First-principles data

Task: estimate the HSE06 hybrid DFT result for Cu6TaNbTe8 (space group P-4m2) (wavelength: 270).
Answer: 270 nm refractive index calculated with the HSE06 hybrid functional 2.11 and Δn at 270 nm (HSE06 bands) 0.014